r²SCAN+rVV10//rev-vdW-DF2 predicts that N2O adsorbed on Cu(111) (remark: the same calculation in rev-vdW-DF2 missed its lab check) has a binding energy to the surface (negative if bound) of -0.22 eV and a formation energy relative to NH3(g), H2O(g) and H2(g) of 4.67 eV.

r²SCAN+rVV10//rev-vdW-DF2 gives CO adsorbed on Rh(211) precovered with 5.6 CO per nm² (1.07 nm² cell) (remark: the same calculation in rev-vdW-DF2 missed its lab check on clean surfaces; the slab's lower magnetic state isn't used) a binding energy to the surface (negative if bound) of -2.10 eV and a change in adsorption energy relative to the clean surface (positive = weaker binding) of 0.27 eV.

rev-vdW-DF2//r²SCAN+rVV10 predicts that tBuCOOH adsorbed on α-cristobalite SiO2(101) with 4.9 single silanols per nm² (coverage 0.61 per nm², intact) (remark: the same calculation in r2SCAN+rVV10 missed its lab check) has a ΔE_ads (negative means binding) of -0.98 eV.

r²SCAN+rVV10//rev-vdW-DF2 gives MoF6 on H/Mo(321) at an H precoverage of 10.8 atoms/nm² (supercell area of 1.11 nm²) (remark: the same calculation in rev-vdW-DF2 missed its lab check on clean surfaces; an adsorbed state may be short-lived; a ligand has nearly left the adsorbed molecule) a binding energy to the surface (negative if bound) of -3.16 eV.

r²SCAN+rVV10 gives BCl3 on hydroxylated monoclinic ZrO2(-111) with 4.5 bridging OH per nm² (molecular adsorption, coverage 0.75 nm⁻²) (remark: not checked against measurements; a bond of the surface opens) a ΔE_ads (negative means binding) of -2.67 eV.

rev-vdW-DF2 gives PH3 adsorbate on RuAl(100), Al-terminated (remark: this method missed its lab check) a binding energy to the surface (negative if bound) of -0.71 eV.

ωB97M-V//r²SCAN+rVV10 gives SiMe3(OMe) adsorbed on hydroxylated anatase TiO2(001), with 4.7 terminal OH per nm² (molecular adsorption, coverage 0.78 nm⁻²) (remark: not checked against measurements; the real surface's reconstruction is left out) a ΔE_ads (negative means binding) of -0.85 eV.

ωB97M-V//r²SCAN+rVV10 gives Mo(CO)6 adsorbed on the clean m-HfO2(-111) surface (molecular adsorption, coverage 0.76 nm⁻²) (remark: not checked against measurements) a ΔE_ads (negative means binding) of -1.34 eV.

HSE06-D3//r²SCAN+rVV10 predicts that SiH2(NHtBu)2 adsorbed on Si(100)-(2×1), with one Cl on each dimer atom (molecular adsorption, coverage 0.42 nm⁻²) (remark: not checked against measurements) has a ΔE_ads (negative means binding) of -0.54 eV.

RPBE-D3//r²SCAN+rVV10 predicts that butanal adsorbed on amorphous Al2O3 with 7.2 OH per nm² (molecular adsorption, coverage 0.90 nm⁻²) (remark: not checked against measurements; one small patch, and a learned potential made the glass; the surface is metastable, as it has a lower form) has a ΔE_ads (negative means binding) of -0.98 eV.

optB88-vdW//rev-vdW-DF2 gives the MoOBr2 adsorbate on a Mo/Si-terminated (110) slab of tetragonal MoSi2 (remark: the same calculation in rev-vdW-DF2 missed its lab check) a binding energy to the surface (negative if bound) of -4.84 eV and an E_form using solid Mo and HBr, H2O and H2 gases as references of -4.22 eV.

optB88-vdW//rev-vdW-DF2 predicts that Al(CH3CH(CH2)CH3)I2 adsorbed on Al/Sc-terminated Al3Sc(111) (remark: the same calculation in rev-vdW-DF2 missed its lab check; some starts fell apart, so it may be short-lived) has a binding energy to the surface (negative if bound) of -2.49 eV and an E_form using solid Al and CH4, HI and H2 gases as references of -2.11 eV.

rev-vdW-DF2//r²SCAN+rVV10 predicts that TaCl5 adsorbed on OH-terminated amorphous InGaZnO4 (6.9 OH nm⁻²) (molecular adsorption, coverage 0.86 nm⁻²) (remark: not checked against measurements; one small patch, and a learned potential made the glass; the surface is metastable, as it has a lower form; at best metastable, as a reacted form is lower in r2SCAN+rVV10; a bond of the surface opens) has a ΔE_ads (negative means binding) of -2.36 eV.

RPBE//rev-vdW-DF2 gives AlBr3 adsorbate on Al-terminated γ-TiAl (110) (remark: the same calculation in rev-vdW-DF2 missed its lab check) a binding energy to the surface (negative if bound) of -1.25 eV and an energy of formation from Al(s), HBr(g) and H2(g) of -4.16 eV.

r²SCAN+rVV10 predicts that NEt3 adsorbed on bare α-MoO3(010) (coverage 0.77 per nm², intact) (remark: the gap nearly closes, so it's sensitive to the cell and method) has a ΔE_ads (negative means binding) of -0.79 eV.

r²SCAN+rVV10 gives SiMe3(NMe2) adsorbed on β-Si3N4(0001) with 6.0 NH2 and 6.0 NH per nm² (molecular adsorption, coverage 0.67 nm⁻²) (remark: not checked against measurements) a ΔE_ads (negative means binding) of -0.54 eV.